| compound | system | method | remark | Si 2p3/2 binding energy (referenced to the vacuum level of the adsorbate-free surface, calibrated to one measured line) [eV] | Si 2p3/2 CLS relative to the substrate component [eV] | initial-state Si 2p3/2 chemical shift referenced to the substrate signal [eV] | final-state component of the Si 2p3/2 CLS (referenced to the substrate line) [eV] |
|---|---|---|---|---|---|---|---|
| bare Si(100), with buckled dimers (p(2×2)) | surface Si atom (bonded to 3 Si, and to Al of the adsorbate; 0.2 Å below the adsorbate-free surface's top heavy atom; one of 2 alike) beside reacted AlMe2Cl (split into CH3AlCl (on Si) and CH3 (on Si)), coverage 0.85 per nm² | r2SCAN ΔSCF on r2SCAN+rVV10 geometries | its lab check passed, but had no case like this; other products may be lower | 103.67 | -0.57 | -0.59 | 0.02 |